Simulation summary

| formula | space group | case | method | remark | result |
|---|---|---|---|---|---|
| ordered Si₀.₇₅Ge₀.₂₅ | P4̄m2, no. 115 | - | GFN1-xTB (tight binding) | - | G_Hill 42.94 GPa; Young's modulus (Voigt–Reuss–Hill average) 109.5 GPa; mixing enthalpy (reference states: Si and Ge, both in space group Fd3̄m) -71.56 meV/atom; Hill-averaged Poisson ratio 0.275; longitudinal wave speed cL in a polycrystal 6.920 km/s; polycrystalline transverse sound velocity 3.856 km/s |
| (101̄0)-oriented D019 MoCo₃ surface | - | film 8.8 angstroms in thickness | DFT (PBE) | - | surface formation energy 2.79 J m-2 |
| (001)-oriented CoWP surface | Pnma, no. 62 | film 13.5 angstroms in thickness | r2SCAN+rVV10 | doubtful: it includes the strain energy of another functional's geometry | surface formation energy 2.95 J m-2 |
| ferroelectric LiTaO3 | R3c | (11-20) surface, 10.4 Å film | DFT (PBE) | - | electron affinity χ 3.19 eV |
| (112̄0)-oriented rhombohedral Bi surface | R3̄m, no. 166 | film 13.8 angstroms in thickness | RPBE | - | DOS near EF (about ±0.2 eV) 0.261 states/eV per atom |
| (100)-oriented Si₂CGe surface | Pmn2₁, no. 31 | film 5.0 angstroms in thickness | r2SCAN meta-GGA | - | DOS near EF (about ±0.2 eV) 0.275 states/eV per atom |
| (101̄1)-oriented Mo₂N surface | R3̄m, no. 166 | film 12.3 angstroms in thickness | rVV10 | doubtful: it includes the strain energy of another functional's geometry | surface formation energy 2.56 J m-2 |
| (110)-oriented ordered Nb₀.₅Ta₀.₅C surface | P4/mmm, no. 123 | film 11.1 angstroms in thickness | DFT (PBEsol) | - | surface formation energy 1.80 J m-2 |